DFT results

* Au1 In1 La6 (I4/mmm): r2SCAN density of states at the Fermi level 1.03 per eV per atom
* Ba2 Bi4 Mg2 Sc1 (C2/m): r2SCAN+rVV10 ρλ figure of merit along the worst transport axis 328 ×10⁻¹⁶ Ω m²
* La2 P4 Rh3 Zn1 (P-4m2): r2SCAN CIELAB lightness L* 70, colour parameter a* 3, b* (CIELAB color) 0.00, chroma (C*ab) 3
* Cl8 Pb1 Sn2 Sr1 (P-1): r2SCAN+rVV10 EFG Vzz (Sr) 3.43 ×10²¹ V/m², quadrupole asymmetry parameter for strontium 0.89, Sr quadrupolar coupling constant CQ (absolute value) 25.3 MHz, highest zero-field quadrupole resonance frequency of the Sr nuclei 3.93 MHz, EFG Vzz (Pb) 7.92 ×10²¹ V/m², quadrupole asymmetry parameter for lead 0.93
* Al1 Mn1 P1 (Pnma): r2SCAN CIELAB lightness L* 78, colour parameter a* 0.00, b* (CIELAB color) 2, chroma (C*ab) 2
* La1 Pt4 Sn2 Y1 (P-6m2): r2SCAN CIELAB lightness L* 69, colour parameter a* 6, b* (CIELAB color) 4, chroma (C*ab) 7
* Cd2 Hf1 In1 (P4/mmm): r2SCAN EFG Vzz (In) 17.1 ×10²¹ V/m², quadrupole asymmetry parameter for indium 0.00, In quadrupolar coupling constant CQ (absolute value) 318 MHz, highest zero-field quadrupole resonance frequency of the In nuclei 53.1 MHz
* As2 K2 S6 Zr1 (P-3): r2SCAN+rVV10 electron eff. mass (ab plane) 1.2 m_e, electron mass parallel to the c-axis 7.0 m_e
* Rb4HfO4 (P-1): r2SCAN average Bader volume of Rb 27.0 Å^3, average Bader volume of Hf 13.5 Å^3, average Bader volume of O 20.4 Å^3
* Fe6 Ir1 Pt1 (P4/mmm): r2SCAN magnitude of the spin contribution to the iridium magnetic moment in the presence of SOC 0.82 Bohr magnetons, magnitude of the spin contribution to the platinum magnetic moment in the presence of SOC 0.55 Bohr magnetons, net μ_spin (SOC) 18.91 μB per formula unit
* Rb3AsO3 (P213): r2SCAN 2p orbital population per O atom (occupied states) 5.2, barycentre of the filled part of the O 2p band referenced to the valence band edge Ev -2.10 eV
* Ca1 Ni2 O18 P4 V2 (Pmc21): r2SCAN+U electron effective mass along a 15 m_e